Simulation summary

the gas-phase reaction Ag(hfac)(SMe2) → Ag(hfac) + Me2S (hfac: hexafluoroacetylacetonato) was studied in PBE0-D3(BJ), where its Ag-S distance to the leaving ligand in the reactant equals 2.383 Å, its total Wiberg-Mayer bond order to the leaving ligand equals 0.40, its relaxed force constant of the bond that breaks equals 95 N/m, its Bader charge on the leaving ligand in the reactant equals 0.23 e and its electronic dissociation energy to unrelaxed fragments equals 138 kJ/mol.